{"compound": "trigonal WSi2C3", "space_group": "P3m1", "method": "PBEsol", "volume per atom [Å³/atom]": 11.1}
{"compound": "trigonal Al4NAs2P", "space_group": "P3m1", "method": "PET-MAD-S 1.6 (machine-learned potential)", "lowest optical phonon frequency at Γ (imaginary shown as negative) [cm⁻¹]": 64.97}